Calculated properties

We ran HSE06+D3 on potassium zirconate [Cmc21] and found that its formation energy per atom is -2.62 eV atom⁻¹.